First-principles data

We ran r²SCAN on gold silicide (AuSi) [C2/m] and found that its absorption cross section per unit volume of a small sphere in water from 400 to 700 nm is 7.8 μm²/μm³ and its absorption cross section per unit volume of a small sphere in water from 700 to 1350 nm is 4.5 μm²/μm³.
We ran r2SCAN+rVV10 on Fr2GeCl4 [I4/mmm] and found that its effective mass of electrons is 0.34 m0.
We ran HSE06 on Li4CuTeO6 [C2] and found that its theoretical band gap E_g is 3.97 eV.
When MnAu6Zn2 intermetallic [C2/m] is calculated with r²SCAN, the density of states at the Fermi level is 0.26 per eV per atom.
When AuIn2 intermetallic [P2_1/m] is calculated with r²SCAN, the ΔE_f is -0.20 eV atom⁻¹. As measured, AuIn2 (Fm-3m) has a formation enthalpy of -18 kcal/mol (298.15 K).
We ran r²SCAN on ordered Co3Ge0.5Si0.5 [P4/mmm] and found that its real permittivity ε′ at 633 nm is 4.7 and its imaginary part of the relative permittivity at 633 nm is 28.
We ran r2SCAN+rVV10 on niobium(IV) sulfide [R-3m] and found that its density of states at the Fermi level is 0.63 per eV per atom.
When cesium iron chloride (CsFe2Cl8) [C2/m] is calculated with r2SCAN+U+rVV10, the magnetization M is 0.00 μB/atom.
We ran r²SCAN on Ti2PtCu intermetallic [P2_1/m] and found that its 3d-projected local density of states at the Fermi level per eV per titanium atom is 0.70, its 5d-projected local density of states at the Fermi level per eV per platinum atom is 0.25 and its 3d-projected local density of states at the Fermi level per eV per copper atom is 0.11.
When ordered ZrSI0.5Br0.5 [Pmm2] is calculated with r2SCAN+rVV10, the volume is 26.0 Å³/atom.
When strontium gold germanide (Sr2Au7Ge) [P-4m2] is calculated with r²SCAN, the number of 5d electrons per gold atom in filled states is 9.8, the normalized first moment of the occupied Au 5d projected density of states about E_F is -4.42 eV, the number of 4s electrons per germanium atom in filled states is 1.8, the normalized first moment of the occupied Ge 4s projected density of states about E_F is -8.12 eV, the number of 4p electrons per germanium atom in filled states is 3.0 and the normalized first moment of the occupied Ge 4p projected density of states about E_F is -3.25 eV.
When Bi12ZnO20 sillenite is calculated with HSE06, the theoretical band gap E_g is 0.00 eV. Experiment gives it a band gap of 2.69 eV.